r2SCAN+rVV10 run on Ru(0001)-(2×2)-O (hcp hollow, 1/4 ML), band of the Ru-C stretch of CH3 bonded to Ru (one mode per cell) at the reacting site after the step Pt(MeCp)Me3 → Pt(MeCp)Me2* + Me*, A_cell = 1.0 nm² (remark: the product may have lower forms) finished: mean bond distance of the stretching bonds = 2.141 Å, longitudinal interatomic force constant (Cartesian IFC) of the bond = 6.8 eV/Å²
r2SCAN+rVV10 run on β-Si3N4(0001) surface terminated with 6.0 NH2 and 6.0 NH per nm², band of the Mo-N stretch of N bonded to Mo and Si (mixed with the Si-N stretch of N bonded to Mo and Si; twist of NH2 bonded to two Si; one mode per cell) at the reacting site before the step N-MoF5* + NH3 → N-MoF4(NH2)* + HF (earlier: MoF6 binds at N-H and loses F as HF; one surface proton had also moved), A_cell = 1.5 nm² finished: mean bond distance of the stretching bonds = 1.768 Å, longitudinal interatomic force constant (Cartesian IFC) of the bond = 31.6 eV/Å², assigned motion's contribution to the vibrational band = 36 %
r2SCAN+rVV10 run on Mo(110) with no preadsorbed species, band of the symmetric Mo-C stretch of CH3 bonded to three Mo (one mode per cell) at the reacting site after the step OMe* → O* + CH3* (earlier: OMe is adsorbed alone), A_cell = 1.1 nm² (remark: the product may have lower forms) finished: mean bond distance of the stretching bonds = 2.357 Å, longitudinal interatomic force constant (Cartesian IFC) of the bond = 3.4 eV/Å²
r2SCAN+rVV10 run on hydroxylated α-cristobalite SiO2(101) (single silanols, 4.9 OH/nm²), band of the Si-O stretch of O bonded to Si and Zr (one mode per cell) at the reacting site after the step Zr-O-H* + Hf(NMe2)4 → Zr-O-Hf(NMe2)3* + HNMe2 (earlier: ZrCl4 binds at O-H and loses Cl as HCl, then H2O replaces the grafted group's Cl with OH, releasing HCl (three times)), A_cell = 1.6 nm² (remark: the product may have lower forms) finished: mean bond distance of the stretching bonds = 1.609 Å, longitudinal interatomic force constant (Cartesian IFC) of the bond = 25.8 eV/Å², assigned motion's contribution to the vibrational band = 47 %
DFT (PBEsol) run on hydroxylated (-111)-oriented monoclinic HfO2 surface with 2.3 × 10¹⁴ terminal and 2.3 × 10¹⁴ bridging OH per cm², band of the C-C stretch of CH3 bonded to C (mixed with the rock of CH3 bonded to C; skeletal bend at S bonded to C and two Hf; the higher in wavenumber of 2 such; one mode per cell) at the reacting site after the step OH* + EtSH → SEt* + H2O, A_cell = 1.3 nm² (remark: the product may have lower forms) finished: mean bond distance of the stretching bonds = 1.515 Å
DFT (PBEsol) run on bare Si(001) slab with the (2×1) reconstruction, band of the As-H stretch of AsH2 bonded to Si (the higher in wavenumber of 2 such; one mode per cell) at the reacting site after the step AsH3(g) → AsH2* + H* (at the two atoms of one dimer (bare Si and bare C)), A_cell = 2.4 nm² (remark: the product may have lower forms) finished: mean bond distance of the stretching bonds = 1.532 Å
rev-vdW-DF2 run on amorphous InGaZnO4 surface with 6.9 OH groups per nm², band of the Ga-O stretch of O bonded to three Ga and Zn (mixed with the Zn-O stretch of O bonded to three Ga and Zn; one mode per cell) at the reacting site before the step O-GaMe2* + H2O → O-GaMe(OH)* + CH4 (earlier: GaMe3 binds at O-H and loses Me as CH4), A_cell = 1.2 nm² (remark: one small patch, and a learned potential made the glass) finished: mean bond distance of the stretching bonds = 1.956 Å
r2SCAN+rVV10 run on 4H-SiC(0001) slab with one OH adsorbed on every first-layer Si atom, band of the Si-O stretch of OH bonded to Si (the lower in wavenumber of 2 such; 8 modes per cell) at the reacting site before the step O-H* + MoO2Cl2 → O-MoO2Cl* + HCl, A_cell = 1.0 nm² (remark: an idealized termination) finished: mean bond distance of the stretching bonds = 1.654 Å, longitudinal interatomic force constant (Cartesian IFC) of the bond = 23.5 eV/Å²
r2SCAN+rVV10 run on GaN(10-10), with one NH2 on each top Ga and one H on each top N, band of the symmetric C-H stretch of CH3 bonded to Si (3 modes per cell) at the reacting site after the step N-H* + SiMe3(NMe2) → N-SiMe3* + HNMe2, 1.0 nm² cell (remark: the product may have lower forms) finished: mean bond distance of the stretching bonds = 1.095 Å, longitudinal interatomic force constant (Cartesian IFC) of the bond = 29.9 eV/Å²
DFT (PBEsol) run on p(2×2) buckled-dimer reconstruction of clean Ge(100), band of the Hf-N stretch of N bonded to two C, Ge and Hf (mixed with the skeletal bend at N bonded to two C, Ge and Hf; skeletal bend at Ge bonded to three Ge and N; one mode per cell) at the reacting site after the step Hf(NMe2)4 → Hf(NMe2)3* + NMe2*, A_cell = 1.3 nm² (remark: another conformer than in r2SCAN+rVV10; the product may have lower forms) finished: mean bond distance of the stretching bonds = 2.208 Å
rev-vdW-DF2 run on Ir(111) with no preadsorbed species, band of the Ir-C stretch of CH2 bonded to C and Ir (one mode per cell) at the reacting site after the step ZnEt2 → ZnEt* + Et*, A_cell = 1.0 nm² (remark: the product may have lower forms) finished: mean bond distance of the stretching bonds = 2.139 Å
DFT (PBEsol) run on hydroxylated (0001) surface of α-Al2O3 at a bridging OH coverage of 15.3 nm⁻², band of the symmetric C-H stretch of CH3 bonded to Si (3 modes per cell) at the reacting site before the step O-SiMe3* + Al2Me6 → O-Al2Me5* + SiMe4 (earlier: SiMe3(NMe2) binds at O-H and loses NMe2 as HNMe2), A_cell = 1.4 nm² finished: mean bond distance of the stretching bonds = 1.105 Å